Calculations on a nitrogen-on-oxygen substitution (NO) in tilasite (CaMgAsO4F) (site 8f at 0.11 0.22 0.62) with r2SCAN with HSE06 band edges yield an emission width at 300 K (electron capture at charge 0) of 0.78 eV.
Calculations on a tellurium-on-cadmium antisite (TeCd) in CdZnTe2 (cadmium zinc telluride) (space group I-42d, tetragonal) with r2SCAN+rVV10 with HSE06 band edges yield an emission width at 300 K (hole capture at charge -1) of 0.46 eV.
Calculations on interstitial selenium (Se_i) in CdZnSe2 (cadmium zinc selenide) (space group I-42d, tetragonal) with r2SCAN+rVV10 with HSE06 band edges yield an emission width at 300 K (electron capture at charge +1) of 0.27 eV.
With r2SCAN with HSE06 band edges, we obtain for a lithium-on-strontium substitution (LiSr) in Sr6ZrO8 (strontium zirconium oxide) (space group Fm-3m, cubic) an emission width at 300 K (electron capture at charge 0) of 0.63 eV.
With r2SCAN with HSE06 band edges, we obtain for a vanadium-on-titanium substitution in Ti2O9P2 (space group P-1, triclinic) (site 2i at 0.14 0.38 0.31) an emission width at 300 K (hole capture at charge 0) of 0.81 eV.
With r2SCAN+rVV10 with HSE06 band edges, we obtain for a nitrogen-on-selenium substitution (NSe) in CsTeSe3 (space group P21/c, monoclinic) (site 4e at 0.12 0.6 0.47) (remark: further charges may be stable) an emission width at 300 K (electron capture at charge 0) of 0.40 eV.
Calculations on an erbium-on-magnesium substitution (ErMg) in Mg4Se3S (space group Pmn21, orthorhombic) (site 4b at 0.24 0.67 0.0) with r2SCAN+rVV10 with HSE06 band edges (remark: further charges may be stable) yield an emission width at 300 K (hole capture at charge 0) of 0.54 eV.
With r2SCAN with HSE06 band edges, we obtain for an aluminum-on-hafnium substitution (AlHf) in Ba2Hf3O8 (barium hafnium oxide) (space group C2/m, monoclinic) (site 4h at 0 0.26 0.5) an emission width at 300 K (electron capture at charge 0) of 0.74 eV.
Calculations on Ti on Ca's site in Ca2Ti3O8 (space group C2/m) with r2SCAN with HSE06 band edges (remark: further charges may be stable) yield an emission width at 300 K (electron capture at charge +3) of 0.82 eV.
With r2SCAN with HSE06 band edges, we obtain for Nb on Hf's site in Na5Hf2F13 (space group C2/m) an emission width at 300 K (hole capture at charge 0) of 0.81 eV.
With r2SCAN with HSE06 band edges, we obtain for Ru on Ti's site in Pb2ZrTiO6 (space group R3m) an emission width at 300 K (electron capture at charge +1) of 0.55 eV.
Calculations on a chlorine-on-oxygen substitution (ClO) in bixbyite Sc2O3 with HSE06 yield an emission width at 300 K (hole capture at charge 0) of 0.68 eV.